DFT results

GGA-PBE gives an orthorhombic SiGeO₄(0 1 0) slab [Cmmm] (12.4 Å thick) a surface energy of 0.89 J/m2. r2SCAN+rVV10 gives Bi3SbTe6 [Pm] an energy of formation of -0.23 eV/atom. PBE+D3(BJ) gives a sheet of HfSSe [P3m1] (1 layer) an ionization energy of 5.70 eV. LAK gives hexagonal TaWTe₄ [P6̄m2] a density of states within about 0.4 eV of the Fermi level of 0.394 states/eV per atom. DFT-LDA predicts that an orthorhombic Al₄NiTi(0 1 0) slab [Amm2] (3.9 Å thick) (remark: doubtful: it includes the strain energy of another functional's geometry) has a surface energy of 1.78 J/m2. DFT-LDA gives a tetragonal HgAg₂SiTe₄(1 0 0) slab [I4̄2m] (6.2 Å thick) an ionization energy of 5.21 eV. DFT-LDA predicts that niobium replacing zirconium (NbZr) in monoclinic ZrSe₂ [P2₁/c] (25% Nb doping) (remark: doubtful) has a net spin moment of the cell of 0.285 μB and a largest spin moment on one atom of 0.170 μB. DFT-LDA predicts that a sheet of NbSe2 [R-3m] (1 layer) has a cleavage energy of 0.28 J/m2.